Simulation summary

rhombohedral scandium indium sulfide (ScInS3) [R3c, rhombohedral] by r2SCAN -> ΔE_f -1.47 eV atom⁻¹
rhombohedral HOY [R-3m, rhombohedral] by MS0 -> ΔE_f -2.51 eV atom⁻¹
monoclinic Ti-Pd compound Ti2Pd3 [C2/m, monoclinic] by HSE06 (remark: doubtful: it relaxed to a cell whose proportions differ from the given one's by over 8%) -> ΔE_f -0.68 eV atom⁻¹
tetragonal Sr-Ga-Al compound SrGa3Al4 [P4/mmm, tetragonal] by N12 -> ΔE_f -0.16 eV atom⁻¹